Computed values

A neutral Au vacancy (site 2 of 4) in AuAgIn (P3m1) (48-atom cell) was studied in r²SCAN+SOC (remark: doubtful), where its density of states within about 0.4 eV of the Fermi level equals 0.282 states/eV per atom.
Bismuth at the germanium position in tetragonal ZrLaGe (I4/mmm) (1/10 substitution) was studied in r²SCAN+SOC, where its density of states within about 0.4 eV of the Fermi level equals 1.184 states/eV per atom.
Within MS0, tetragonal Cu2AgLiBa2As4 (P-4m2) is found to have a density of states within about 0.4 eV of the Fermi level of 0.358 states/eV per atom.
Gold at the silicon position in Mn5Si3-type Y5Si3 (1/12 substitution) was studied in DFT (r2SCAN), where its density of states within about 0.4 eV of the Fermi level equals 0.637 states/eV per atom.